Computed values

* V_As near the HfO₂/GaAs(001) interface (Ga-terminated GaAs), distance into GaAs from interface 1 of 1.8 Å, interface 1 being the upper (001) face of GaAs with cation termination, against HfO₂, neighbours 4 Ga: HISS (remark: one site in one model; a metastable level in HSE06; the defect moves or rebonds away from this site; includes a wider rearrangement of the stack; not converged with the cell's size; the same calculation in HSE06 missed its lab check) -2/-3 CTL relative to the GaAs VBM 0.45 eV